formula; space group; system; theory; remark; result
alpha-aluminum(III) oxide; R-3c, #167; complex of a Zn-on-Al substitution and a vacancy on the Al sublattice; PBE0; "Zn_Al–v_Al(+2) can rearrange into a lower defect; Zn_Al–v_Al(+1) can rearrange into a lower defect; Zn_Al–v_Al can rearrange into a lower defect"; charge-state transition level (2+/1+) referenced to the VBM 0.76 eV
yttrium(III) fluoride; P6₃/m, #176; self-localized hole; r2SCAN meta-GGA; -; "self-trapping energy 1.77 eV; height of the level above the top of the valence band 4.67 eV; lattice deformation energy 2.90 eV; barrier height for site-to-site hopping 0.25 eV"
Ca3AsCl3; Pm-3m; -; r²SCAN+rVV10; -; average volume per atom 26.7 Å³ per atom
RbGaCr2O8; C2/m; Cr on Ga's site; HSE06 hybrid DFT; further charges may be stable; "charge-state transition level (1+/0) referenced to the VBM 1.08 eV; charge-state transition level (1+/0) under the CBM 2.68 eV; charge-state transition level (0/1-) referenced to the VBM 3.74 eV; charge-state transition level (0/1-) under the CBM 0.02 eV"